DFT results

## BaSrPd₂As₂ (P3̄m1)
SCAN+rVV10 results
volume per atom: 24.4 Å³ per atom

## Pb5Se4Te (C2/m)
GFN1-xTB (tight binding) results
volume per atom: 26.7 Å³ per atom

## InAl4P4As (R3m)
SCAN results
remark: doubtful: it includes the strain energy of another functional's geometry
enthalpy of formation: -0.62 eV per atom

## ordered Sc₀.₅In₀.₅N (C2/m)
r²SCAN results
electron effective mass: 0.48 m₀

## orthorhombic TiPd martensite
r²SCAN results
enthalpy of formation: -0.55 eV per atom

## RbMgSbCl6 (P312)
MS-B86bl results
volume per atom: 34.5 Å³ per atom

## InAl₃P₃As (Pmm2), under 3 GPa
GGA-PBEsol results
static dielectric constant ε_0: 11.2

## Mg₂Y₃Ag (P4/mmm)
PET-OMat-S (machine-learned potential) results
enthalpy of formation: -0.18 eV per atom

## NaAgYInI₆ (R3), (0001) in-plane biaxial strain of +1%
PET-MAD-S 1.6 (machine-learned potential) results
remark: without LO-TO splitting
highest phonon wavenumber at q = 0 (without LO–TO splitting): 157 cm^-1

## SnSi₄O₉ (C2)
r2SCAN+rVV10 results
remark: doubtful
electron effective mass: 1.41 m₀

## Co4Rh (I4/m), -1% biaxial strain in the (001) plane
r²SCAN results
relative change in the (001) interplanar spacing: 1.341 %

## HfNb2C2N (P3m1)
r²SCAN results
calculated density: 9.710 g/cm³
average nearest-neighbor distance: 2.227 Å
lattice parameter a: 3.195 Å
unit-cell edge length c: 7.784 Å
average distance from the Nb site to its 6 nearest neighbors: 2.255 Å